ωB97M-V/SMD//B3LYP-D4 with no outer waters run on water-solvated [Ba(C2H4NO2)(OH)(H2O)6] complex, distorted dodecahedral, singlet, ligand bound by 1 carboxyl O; ligand, in any protonation state: glycinate finished: Ba–ligand Wiberg bond order (carboxyl O donor) = 0.05, Ba-OH bond order (Wiberg) = 0.06, WBI_max(Ba–OH₂) = 0.05